Simulation summary

We ran PBE+U on NaMn3O4 (Pm-3m) and found that its energy of formation is -1.87 eV/atom.
When Ba3CeAcO6 (P3m1) is calculated with DFT-r2SCAN, the energy of formation is -3.14 eV/atom.